Computed values

[r2SCAN] N5Ta4 in I4/m, Hf solute, chemical-potential range limited by precipitation of the pure elements or by vacancies forming spontaneously, without other compounds as competing phases (remark: not checked against measurements): equilibrium activation energy of diffusion as an interstitial, from its most stable site (Ta-rich) = 6.03 eV, equilibrium activation energy of diffusion as an interstitial, from its most stable site (N-rich) = 7.99 eV
[PBEsol on r2SCAN geometries] NiSi2 in Fm-3m, dissolved Ge, rich limits set by the pure elements or spontaneous vacancies, ignoring other compounds (remark: not checked against measurements): equilibrium activation energy of diffusion as an interstitial, from its most stable site (Ni-rich) = 5.24 eV, equilibrium activation energy of diffusion as an interstitial, from its most stable site (Si-rich) = 4.57 eV